Sc2H2FBr3 [P3m1] / rVV10 / volume per atom: 17 Å³ per atom
Hf2MoAg [P4/mmm] / rev-vdW-DF2 / density of electronic states g(E) within roughly 0.2 eV on either side of the Fermi level: 0.781 states/eV per atom / mean magnitude of the group velocity on the Fermi surface: 4.174 10⁵ m/s
Al4N3P [Pmm2] / SCAN / density of electronic states g(E) within roughly 0.2 eV on either side of the Fermi level: 0.056 states/eV per atom
Zn2Hg2CdTe5 [R3m] / r2SCAN (remark: without LO-TO splitting) / highest Γ-point phonon frequency: 186 cm-1
Ag2Zn2AlGaS6 [P1] / r2SCAN+D4 / CBM effective mass: 0.22 m₀
Zr2HfS2Se4 [P3m1] / rVV10 / lowest optical-branch frequency at the BZ center (negative for an imaginary mode): 20.39 cm-1
Cu3Pt [Pm-3m], +2.4% equibiaxial strain in (001) / r2SCAN (remark: without LO-TO splitting) / highest Γ-point phonon frequency: 233 cm-1
ZrNb2Mn [Immm] / PBEsol / volume per atom: 17 Å³ per atom
TaHf3C4 [Cmmm] / PBEsol / lowest optical-branch frequency at the BZ center (negative for an imaginary mode): 123.0 cm-1 / electron-phonon coupling strength λ: 0.358 / electron mean free path λ (300 K): 11.17 nm
MoSi5Sn6 [P3m1] / r2SCAN+D3(BJ) / total magnetic moment per atom: 0.2 μB per atom
WF3 (tungsten(III) fluoride) [C2/m] / HSE06 / calculated E_gap: 1.1 eV
Al4CdP4S [R3m] / HSE12 / calculated E_gap: 2.7 eV
TiV2 [Fd-3m] / HSE06 / calculated E_gap: 0.0 eV
SnAl2MgO6 [R3] / PBEsol / enthalpy of formation: -2.6 eV per atom
MoSi5C6 [P3m1] / HSE06 (remark: without LO-TO splitting) / highest Γ-point phonon frequency: 923 cm-1
Nb4Ti [R-3m] / PBEsol / density of electronic states g(E) within roughly 0.2 eV on either side of the Fermi level: 1.547 states/eV per atom / Hill-averaged shear modulus GH: 36.52 GPa / aggregate Young's modulus Y (VRH): 102.1 GPa / single-crystal elastic constant C11: 214.6 GPa / single-crystal elastic constant C12: 136.2 GPa / single-crystal elastic constant C13: 145.4 GPa
MnCuAgSiTe4 [I-4] / r2SCAN+rVV10 / volume per atom: 28 Å³ per atom
AgSe [C2/m] / vdW-DF3-opt2 / volume per atom: 22 Å³ per atom
Mn4BC [I422] / LAK (remark: doubtful: it includes the strain energy of another functional's geometry) / mixing energy relative to Mn2B and Mn2C in the I4/mcm structure: 235.1 meV per atom
ICl3 (iodine(III) chloride) [P-1], pressure: 6 GPa / rVV10 / lowest optical-branch frequency at the BZ center (negative for an imaginary mode): 60.77 cm-1
CuSr2N2 [I4/mmm] / rev-vdW-DF2 / density of electronic states g(E) within roughly 0.2 eV on either side of the Fermi level: 0.744 states/eV per atom
Ni2HfSi2 [I4/mmm] / MS0 / density of electronic states g(E) within roughly 0.2 eV on either side of the Fermi level: 0.483 states/eV per atom
AlTiC2 [P4/mmm] / PBEsol / bulk modulus: 226 GPa
ZrCu4S4 [I-42m] / HSE06 / calculated direct gap Eg,dir: 3.009 eV